Computed values

| formula | space group | case | theory | remark | result |
|---|---|---|---|---|---|
| AlPO<sub>4</sub> | No. 82 | electrons as charge carriers | r²SCAN+SOC | - | highest power factor over relaxation time (300 K) 3.1 ×10¹⁰ W/(m K² s); highest power factor over relaxation time (600 K) 8.8 ×10¹⁰ W/(m K² s); highest power factor over relaxation time (900 K) 16 ×10¹⁰ W/(m K² s) |
| Cu<sub>2</sub>GaBSe<sub>4</sub> | No. 82 | free holes | HSE06+SOC | - | highest power factor over relaxation time (with a coefficient of at least 100 microvolt per K, 300 K) 9.2 ×10¹⁰ W/(m K² s) |
| AgBiCr<sub>2</sub>O<sub>8</sub> | No. 82 | free holes | r²SCAN+SOC | The undoped crystal's own electrons and holes change the coefficient by 10 μV/K or more up to 10¹⁹ per cm³ at 900 K, and the second set's often at heavier doping and lower temperature too. Those values hang on the gap, and on giving electrons and holes the same relaxation time. r2SCAN usually makes a gap too narrow. HSE06 gives these bands a gap of 2.28 eV; The holes are so heavy that they may hop rather than move in bands, which the calculation assumes | highest power factor over relaxation time (300 K) 11 ×10¹⁰ W/(m K² s); highest power factor over relaxation time (600 K) 14 ×10¹⁰ W/(m K² s); highest power factor over relaxation time (900 K) 14 ×10¹⁰ W/(m K² s) |
| Cu<sub>2</sub>CdSiTe<sub>2</sub>Se<sub>2</sub> | No. 42 | free holes | r²SCAN+SOC | The undoped crystal's own electrons and holes change the coefficient by 10 μV/K or more up to 10¹⁸ per cm³ at 600 K and up to 10¹⁹ at 900 K, and the second set's often at heavier doping and lower temperature too. Those values, of which some even have their sign reversed, hang on the gap, and on giving electrons and holes the same relaxation time. r2SCAN usually makes a gap too narrow. HSE06 gives these bands a gap of 1.08 eV | highest power factor over relaxation time (with a coefficient of at least 100 microvolt per K, 300 K) 7.1 ×10¹⁰ W/(m K² s) |